crystal & symmetry & system & theory & remark & result \\
\hline
the gas-phase dissociation BBr2I → BBrI + Br & - & - & r2SCAN-D4//ωB97X-D3(BJ) & not checked against measurements & bond dissociation energy at 0 K 4.08 eV \\
AlFI$_2$ adsorbate on the Al/Co-terminated CoAl(110) facet & - & - & detailed balance with unit sticking on optB88-vdW//rev-vdW-DF2 & the same calculation in rev-vdW-DF2 missed its lab check on binding energies; an adsorbate has partly split; some starts fell apart, so it may be short-lived & log10 of the desorption rate constant in s⁻¹ (200 °C) -17.0; log10 of the desorption rate constant in s⁻¹ (300 °C) -11.0; log10 of the desorption rate constant in s⁻¹ (400 °C) -6.9 \\
Ge(100)-(2×1), with one H on each dimer atom & - & etch step (*Ge)2(*GeH)GeH + CF3(g) → (*Ge)2(*GeH)Ge• + CHF3(g) (CF3• taking H), 1.28 nm² cell & RPBE//r2SCAN+rVV10 & r2SCAN+rVV10 missed its lab check on barriers; no saddle was found; semilocal DFT tends to lower or remove radicals' barriers & overall barrier (largest rise from any state to a later one, desorption included) 0.00 eV \\
first-order saddle point along the gas-phase silylation pathway from WF$_6$ + Si$_2$H$_6$ to W(SiH$_3$)F$_5$ + SiH$_3$F & - & along the singlet reaction coordinate & ωB97X-D3(BJ) & - & Si-F distance (forming bond) 1.97 Å; Si-F Mayer bond order (forming bond) 0.39 \\
monoclinic ZrO2 & P21/c & Ti on Zr's site, charge +2, spin 1, about C1 symmetry, nucleus: O with 3 Zr at 2.06 to 2.14 Å, 4.99 Å from the atom with the most spin & HSE06 & a lower, rearranged state exists & isotropic ¹⁷O hyperfine coupling a -2.87 MHz; axial ¹⁷O hyperfine coupling b (A∥ = a + 2b) -3.33 MHz; net spin on the atom (in its Voronoi cell) 0.037 electrons; net s spin on the atom (in its PAW sphere) 0.001 electrons; net p spin on the atom (in its PAW sphere) 0.034 electrons \\
O interstitial defect in amorphous InGaZnO$_4$, cooling rate = 3 K/ps & - & site with a peroxide configuration at q = 0, O–Ga and O–In bonds of 1.92 and 2.22 Å on one O and 1.94 and 2.14 Å on the other, respectively, E$_F$ at the CBM, referenced to ½O$_2$ & DD-PBE0 & a learned potential made the glass; not checked against measurements, and a related check on crystals missed; one site in one model & formation energy (charge 0) 0.79 eV; formation energy (charge -2) -1.26 eV \\
gas-phase reaction Cu(thd) → Cu + thd & - & thd: 2,2,6,6-tetramethyl-3,5-heptanedionato & a collision-limit estimate on r2SCAN-D4//PBE0-D3(BJ) & not checked against measurements & log10 of an upper bound on the high-pressure rate constant in s⁻¹ (200 °C) -19.9; log10 of an upper bound on the high-pressure rate constant in s⁻¹ (300 °C) -13.2; log10 of an upper bound on the high-pressure rate constant in s⁻¹ (400 °C) -8.5 \\
boron monoarsenide (BAs) & #216 & undissociated screw dislocation, 1/2⟨110⟩ dislocation, line along ⟨110⟩, most stable core structure found, dipole array with a core–core distance of 17 Å & r2SCAN & not checked against measurements & smallest bond angle (at the core) 85 degrees; largest bond angle (at the core) 130 degrees; lowest change in an atom's Voronoi volume from the bulk (at the core) -10.0 %; highest change in an atom's Voronoi volume from the bulk (at the core) 14.1 % \\
NiCl2(10-14) & - & reaction Ni* + 2 Cl* + 2 THF(g) → Ni vacancy + NiCl2(THF)2(g) at a top Ni atom (originally bonded to 5 Cl), 1.44 nm² cell & RPBE//r2SCAN+rVV10 & not checked against measurements & overall reaction energy per atom removed 0.87 eV \\
the reaction Al(C2H5)I2* → AlI2* + C2H5* on Al-terminated Al3Ti(110) & - & - & harmonic transition-state theory on r2SCAN+rVV10//rev-vdW-DF2 & the same calculation in rev-vdW-DF2 missed its lab check on barriers & log10 of the forward rate constant in s⁻¹ (200 °C) 9.2; log10 of the forward rate constant in s⁻¹ (300 °C) 9.8; log10 of the forward rate constant in s⁻¹ (400 °C) 10.1; log10 of the backward rate constant in s⁻¹ (300 °C, per site at unit coverages) 11.5; log10 of the reaction probability per collision from the gas (300 °C) 0.0 \\
bare Cu(111) & - & surface Cu atom (bonded to 9 Cu, and to P of the adsorbate; 0.1 Å above the adsorbate-free surface's top heavy atom) beside intact adsorbed PCl3, coverage 1.14 per nm² & r2SCAN+rVV10 & at best metastable, as a reacted form is lower & shortest bond length Cu-Cu 2.52 Å; longest bond length Cu-Cu 2.54 Å; bond length Cu-P (to the adsorbate) 2.18 Å \\
reaction TaI5(g) + 2 SiCl4(g) + 13/2 H2(g) → TaSi2(s) + 8 HCl(g) + 5 HI(g) & - & - & RPBE//rev-vdW-DF2 & this method missed its lab check, putting depositions too far uphill & electronic reaction energy 7.30 eV; reaction free energy with each gas at 1 bar (200 °C) 4.47 eV; reaction free energy with each gas at 1 bar (300 °C) 3.90 eV; reaction free energy with each gas at 1 bar (400 °C) 3.35 eV \\
monoclinic hafnium dioxide & #14 & nitrogen interstitial complexed with fluorine at the oxygen position, charge +1, spin 1/2, on the O site with 3 Hf at a mean 2.08 Å, about C1 symmetry, nucleus: O with 1 N at 1.39 Å and 3 Hf at 2.16 to 2.31 Å, 1.39 Å from the atom with the most spin & HSE06 & this charge is never the stable one & isotropic ¹⁷O hyperfine coupling a -19.7 MHz; axial ¹⁷O hyperfine coupling b (A∥ = a + 2b) -33.5 MHz; quadrupole coupling eQVzz/h of ¹⁷O -9.74 MHz; field-gradient asymmetry η 0.24; net spin on the atom (in its Voronoi cell) 0.174 electrons; net s spin on the atom (in its PAW sphere) 0.003 electrons \\
electron-impact ion-pair formation from gas-phase RhO$_3$ giving RhO$_2$⁺ and O⁻ & - & - & r2SCAN-D4//ωB97X-D3(BJ) & not checked against measurements & thermochemical threshold energy at 0 K 12.11 eV \\
isolated F atom on suspended monolayer h-BN with one B monovacancy & - & - & r2SCAN+rVV10 & r2SCAN+rVV10 missed the one such barrier measured & energy relative to the free atom (at the transition state for passing through) -1.96 eV; energy relative to ½ F2 (at the transition state for passing through) -1.12 eV; energy relative to an adatom on the pristine sheet (at the transition state for passing through) -0.33 eV \\
a 3-layer stack of GaSe in AbbA BccB CaaC stacking & - & sites lettered from the bottom, anions in capitals & LDA & not checked against measurements; the LDA lacks long-range dispersion & interlayer binding energy (per interface) 8.89 meV/Å² \\
the gas-phase dissociation Ta(NtBu)Br2⁻ → TaBr2⁻ + NtBu & - & - & ωB97M-V//ωB97X-D3(BJ) & not checked against measurements; a ground state's spin is unsure; spin-contaminated & dissociation energy at 0 K 5.84 eV \\
silicon nitride wet-etch step in which water, aided by H$_3$PO$_4$, cleaves the Si-N bond of the model cluster Si(NH$_2$)$_3$-NHSiH$_3$ in aqueous solution & - & associative attack at 1 molar etchant, with 3 more water molecules included explicitly & ωB97M-V/C-PCM//B3LYP-D4 & this method missed its lab check; the change with temperature is unreliable; probably overstates the barrier, as another protonated group would leave first; ωB97M-V's Si-N barriers are far below those from measured etch rates & log10 of the Eyring rate per bond in s⁻¹ (80 °C, 1 mol/L of etchant) 1.9; log10 of the Eyring rate per bond in s⁻¹ (160 °C, 1 mol/L of etchant) 3.8 \\
amorphous SiO$_2$ with 4.1×10¹⁴ OH/cm² & - & reaction O-H* + Ru(EtCp)2 → O-Ru(EtCp)* + EtCpH (Ru(EtCp)2 = bis(ethylcyclopentadienyl)ruthenium) at a full inhibitor layer of 1,2,4-triazole (bound by triazole + OH* → C2H2N3* + H2O; 3.4 per nm²), 1.45 nm² supercell, gas pressure 10 Pa & transition-state theory on optB88-vdW//r2SCAN+rVV10 & not checked against measurements; from a constrained structure, not a true saddle; one patch of a glass that a learned potential made; the final products' energy is unknown; the slab has a lower form; with estimated vibrations & log10 of the net rate per site in s⁻¹, ignoring competing reactions (150 °C) -62.6; log10 of the net rate per site in s⁻¹, ignoring competing reactions (250 °C) -51.3; log10 of the net rate per site in s⁻¹, ignoring competing reactions (350 °C) -43.5 \\
amorphous Al$_2$O$_3$ with 7.2×10¹⁴ OH/cm² & - & reaction OctSH → C8H17S* + H* (by S-H scission; OctSH = 1-octanethiol), supercell area of 2.22 nm² & r2SCAN+rVV10 & one patch of a glass that a learned potential made; the slab has a lower form & Bader charge of the reacting O atom at the transition state -1.60 e; Bader charge of the reacting Al atom at the transition state 2.57 e; Bader charge of the reacting S atom at the transition state -0.65 e; Bader charge of the reacting H atom at the transition state 0.47 e \\
Si–O bond cleavage in Si(OSiH$_3$)(OH)$_2$-OSiH$_3$ (a cluster model of SiO$_2$) by NH$_2$O⁻ in aqueous solution & - & associative attack at 1 molar etchant, with 3 more water molecules included explicitly & LC-ωPBE-D3(BJ)/SMD//B3LYP-D4 & this method missed its lab check; the change with temperature is unreliable & log10 of the Eyring rate per bond in s⁻¹ (80 °C, 1 mol/L of etchant) 3.2 \\
solid Sn(C9H15N2Si)Cl3 (C9H15N2Si has SMILES Cc1cccc([N-][Si](C)(C)C)n1) & - & molecular solid, P$\bar{1}$, 4 f.u. per primitive cell & r2SCAN+rVV10//rev-vdW-DF2 & the same calculation in rev-vdW-DF2 missed its lab check on differences between like compounds & static sublimation energy (no vibrations) 120.6 kJ/mol; sublimation enthalpy at 298 K (estimated as the static energy minus 2RT) 115.6 kJ/mol \\
the reaction SiH* → H* + Si* on Si-terminated Mo3Si(110) & - & - & optB88-vdW//rev-vdW-DF2 & the same calculation in rev-vdW-DF2 missed its lab check & activation barrier from the adsorbed reactant 0.35 eV \\
elemental silicon (Si) & - & substitutional platinum complexed with substitutional boron, charge 0, spin 1/2, about C3v symmetry, nucleus: Si with 4 Si at 2.35 to 2.40 Å, 3.64 Å from the atom with the most spin, mean of 3 alike & PBEsol on HSE06 geometries & the isotropic part lacks core polarization & isotropic ²⁹Si hyperfine coupling a -29.0 MHz; axial ²⁹Si hyperfine coupling b (A∥ = a + 2b) -4.94 MHz \\
the gas-phase dissociative electron attachment e⁻ + SiH2(thf) → SiH2⁻ + THF & - & thf: tetrahydrofuran & CCSD(T)//ωB97X-D3(BJ) & not checked against measurements & thermochemical threshold energy at 0 K -0.14 eV \\
capture of a free electron by vapor-phase AlF$_2$(NH$_2$) with dissociation to AlF$_2$⁻ + NH$_2$ & - & - & B2GP-PLYP-D3(BJ)//ωB97X-D3(BJ) & not checked against measurements & thermochemical threshold energy at 0 K 2.68 eV \\
In$_2$O$_3$(111) (bixbyite, fluorinated, 3.4 bridging F/nm²) & - & etch step *InF + *O + HF(g) + H2O(g) → *InF-F + *O-H + H2O(g) (HF splitting its H-F bond over InF and O, with H2O as the proton's relay), at a site with one In that starts bonded to O at 2.15, O at 2.16, O at 2.20, O at 2.25, O at 2.27 and F at 2.28 Å, 1.78 nm² cell & r2SCAN+rVV10 & other bonds change too; the path is probably at a poor site; the product isn't quite the equation's & zero-point correction to the reaction energy (from the separated reactants to the separated products) 0.11 eV \\
W-doped SnO$_2$ (P42/mnm, 4.17% of Sn sites substituted, 1.1×10²¹ cm⁻³) & - & periodically repeated neutral dopants, lattice constants fixed at the undoped r2SCAN values, no SOC & r2SCAN & the same calculation in HSE06 missed its lab check; the band is ill-defined, so it's taken as rigid; dopant states pin the Fermi level, so the carrier count is an estimate & Fermi level above the valence band edge 3.040 eV; rise of the absorption edge 1.414 eV \\
gaseous Nb(OEt)2⁻ & - & triplet, anion of: diethoxoniobium & ωB97M-V//ωB97X-D3(BJ) & the singlet is spin-contaminated, so the true gap is probably about twice this & electronic energy of the singlet relative to the triplet 0.38 eV \\
titanium disilicide (TiSi$_2$) & #70 & lanthanum at the silicon position & r2SCAN & not checked against measurements; may not be converged with the cell's size & solution energy (against bulk La and bulk Si) 3.15 eV \\
In-for-W substitution in a freestanding 2H-phase WS$_2$ monolayer & - & - & HSE06 & - & most stable charge with Fermi level in mid gap 0.00 e; highest stable charge 1 e; lowest stable charge -1 e \\
the gas-phase dissociative ionization e⁻ + TiF3(NH2) → TiF2(NH2) + F⁺ + 2 e⁻ & - & - & ωB97M-V//ωB97X-D3(BJ) & not checked against measurements & thermochemical threshold energy at 0 K 23.07 eV \\